| compound | symmetry | system | theory | result | experiment |
|---|---|---|---|---|---|
| K3CuO3 | P63/m | - | r2SCAN | volume 19.8 Å3/atom | - |
| MnF3 | I4122 | - | r2SCAN+U | mass per unit volume 2.34 g/cm³; decomposition energy ΔEd (compound minus competing phases) 120 meV per atom | MnF3 (triclinic, distorted rhombohedral, P-1): density = 3.66 g/cm³ (powder, X-ray diffraction) |
| UPdGe | Pnma | - | r2SCAN | ΔHf -0.66 eV atom⁻¹ | - |
| Ti2O | P-3m1 | - | r2SCAN | volume 12.1 Å3/atom | - |
| TlPrTe2 | R-3m | - | r2SCAN+rVV10 | mass per unit volume 6.86 g/cm³; decomposition energy ΔEd (compound minus competing phases) -23 meV per atom | density = 6.76 g/cm³ (α-NaFeO2 type, X-ray density) |
| α-LaB3O6 | - | - | r2SCAN | ΔHf -2.98 eV atom⁻¹ | - |
| Lu2ZrO3F4 | C2 | gap: HSE06, wavelength: 589, thickness: 500 | r2SCAN with independent particles and HSE06's gap | ε∞ (IPA) 3.36 | - |
| Zn2B2O5 | P-1 | no spin | r2SCAN | ΔHf -2.16 eV atom⁻¹ | - |
| CaEu4Br4F6 | P-3m1 | - | r2SCAN+U, with Eu²⁺ and U = 5 eV | energy position of the first unoccupied 4f state from r²SCAN+U 12.3 eV; uppermost filled 4f level position calculated with r2SCAN + Hubbard U 1.7 eV | - |
| KB2H7 | P212121 | - | r2SCAN | volume 10.6 Å3/atom | - |
| BaLaDyMgSe2S3 | Cmc21 | - | PBE | mass per unit volume 5.09 g/cm³; decomposition energy ΔEd (compound minus competing phases) 38 meV per atom | - |
| ReAl | P4/nmm | - | r2SCAN | volume 14.1 Å3/atom | - |